LAK on r2SCAN geometries gives an O atom (bonded to 2 In and 1 Ga; 2.95 Å from the defect) at interstitial H (charge +1; as a hydroxyl; nearest metals Ga at 2.3 Å, Ga at 2.4 Å, In at 2.8 Å, Ga at 3.0 Å and Ga at 3.0 Å) in amorphous In-Ga oxide (In:Ga = 1:2) (remark: such values missed their lab check; a learned potential made the glass) a ¹⁷O C_Q of -4.36 MHz.

r2SCAN with semicore states gives an O atom (bonded to 2 Ga and 1 Zn at 1.84 to 2.00 Å) in amorphous indium gallium zinc oxide with an atomic ratio of In:Ga:Zn = 1:4:1 (pristine structure from quench run 8) (remark: such values missed their lab check; a learned potential made the glass) a ¹⁷O C_Q of 5.28 MHz.

r2SCAN predicts that an O atom (neighbours Ga at 1.84 Å (which has 4 O), In at 2.11 Å (6 O), In at 2.14 Å (5 O); 2.73 Å from the defect) at an O vacancy (charge 0; the missing O was bonded to 1 In and 2 Ga; nearest metals In at 1.7 Å, Ga at 1.8 Å, Ga at 2.6 Å, Ga at 3.1 Å and In at 3.8 Å) in amorphous indium gallium zinc oxide with an atomic ratio of In:Ga:Zn = 3:2:1 (remark: such values missed their lab check; a learned potential made the glass; the sign means little, as η is near 1) has a ¹⁷O C_Q of 3.56 MHz and a quadrupolar asymmetry of 1.

LAK on r2SCAN geometries gives an O atom (bonded to 1 In and 2 Ga at 1.86 to 2.15 Å) in amorphous In-Ga oxide (In:Ga = 1:5) (defect-free, quenched sample 7) (remark: such values missed their lab check; a learned potential made the glass) a ¹⁷O C_Q of 5.83 MHz.

r2SCAN predicts that an O atom (bonded to 4 In and 1 Ga; 2.94 Å from the defect) at interstitial H (charge -1; as H on metal; nearest metals Ga at 1.6 Å, In at 2.1 Å, In at 2.6 Å, In at 3.2 Å and In at 3.5 Å) in amorphous In-Ga oxide (In:Ga = 2:1) (remark: such values missed their lab check; a learned potential made the glass; usually not the lowest form at this charge; the sign means little, as η is near 1) has a ¹⁷O C_Q of 2.55 MHz and a quadrupolar asymmetry of 0.99.

HSE06 on r2SCAN geometries gives an O atom (bonded to 3 Ga; 3.12 Å from the defect) at an O vacancy holding one H (charge -1; as H on metal; the missing O was bonded to 2 Ga and 1 Zn; nearest metals Zn at 1.7 Å, Ga at 1.9 Å, Zn at 2.5 Å, Zn at 3.0 Å and Ga at 3.1 Å) in amorphous GaZnO_x (Ga/Zn = 1/1) (remark: such values missed their lab check; a learned potential made the glass; metals trap two of the electrons; includes a lasting rearrangement of the glass) a ¹⁷O C_Q of 4.86 MHz.

r2SCAN gives an O atom (bonded to 1 In and 3 Zn; 3.19 Å from the defect) at an O vacancy holding two H (charge +2; as one H on metal and a hydroxyl; the missing O was bonded to 2 Ga and 1 Zn; nearest metals Ga at 1.8 Å, Ga at 1.9 Å, Zn at 2.6 Å, Zn at 3.2 Å and Ga at 3.4 Å) in amorphous indium gallium zinc oxide with an atomic ratio of In:Ga:Zn = 1:3:6 (remark: such values missed their lab check; a learned potential made the glass) a ¹⁷O C_Q of -2.53 MHz and a quadrupolar asymmetry of 0.60.

HSE06 on r2SCAN geometries predicts that an O atom (bonded to 3 Ga; 2.77 Å from the defect) at an O vacancy with one H 2.1 Å away (charge -1; as H on metal; the missing O was bonded to 3 Ga; the metals nearest to the vacant site are Ga at 1.4 Å, Ga at 1.6 Å, Ga at 2.2 Å, Ga at 3.2 Å and Ga at 3.6 Å) in Ga2O3 (amorphous) (remark: such values missed their lab check; a learned potential made the glass; metals trap two of the electrons; the sign means little, as η is near 1) has a ¹⁷O C_Q of 5.74 MHz.